Computed values

amorphous InGaZnO4 (cooled at 270 K/ps), O atom (bonded to 2 In and 1 Zn; 3.44 Å from the defect) at an O vacancy (charge +2; the missing O was bonded to 3 In; nearest metals In at 2.3 Å, In at 2.5 Å, In at 2.7 Å, In at 3.2 Å and Ga at 3.5 Å) by r²SCAN (remark: not checked against measurements; a learned potential made the glass; without the cell's charged background, about 0.2 eV higher per unit of positive charge; with the core hole its sign may differ) → O 1s binding energy shift in the initial-state approximation, relative to the O mean in the pristine film -0.55 eV, initial-state O 1s core-level shift (CLS) from the same atom's binding energy in the pristine structure 0.24 eV